DFT results

amorphous mixed oxide of indium, gallium and zinc in the atomic proportions 3:1:1, Zn atom (with a share of the trapped electrons; neighbours O at 1.96 and 2.06 Å; nearest metal Zn at 2.51 Å; 1.87 Å from the defect) at an O vacancy with one H 2.1 Å away (charge -1; as H on metal; the missing O was bonded to 1 In and 3 Zn; the metals nearest to the vacant site are Zn at 1.6 Å, Zn at 1.9 Å, In at 2.0 Å, Zn at 2.7 Å and Zn at 3.3 Å) by HSE06 ΔSCF on r²SCAN geometries (remark: not checked against measurements; a learned potential made the glass; it may ionize in a larger cell; metals trap two of the electrons, and in HSE06 such forms are almost never as stable as charge +1; without the cell's charged background, about 0.2 eV higher per unit of positive charge) → Zn 2p chemical shift in binding energy, referenced to the average of all Zn sites in the defect-free film 0.22 eV